Computed values

[r²SCAN+rVV10] amorphous SiO₂ with 4.1 OH per 100 Å² of surface, reaction [C2F3O2]* + HfCl4 → Cl* + [C2F3O2]HfCl3 at a full inhibitor layer of CF3COOH (bound by CF3COOH + OH* → C2O2F3* + H2O; 3.4 per nm²), cell footprint 1.45 nm² (remark: an unconfirmed saddle; one patch of a glass that a learned potential made; the slab has a lower form): interatomic distance between the reacting hafnium and oxygen atoms at the transition state = 2.35 Å, interatomic distance between the reacting chlorine and silicon atoms at the transition state = 2.18 Å, interatomic distance between the reacting hafnium and chlorine atoms at the transition state = 2.64 Å, interatomic distance between the reacting oxygen and silicon atoms at the transition state = 2.07 Å
[r2SCAN meta-GGA] NiSi in Pnma, He trapped at a vacancy of Si, He next to 6 Ni and 4 Si: minimum He-Ni distance = 2.37 Å, minimum He-Si distance = 2.70 Å, distance from He to the nearest ideal Si lattice site (vacant) = 0.23 Å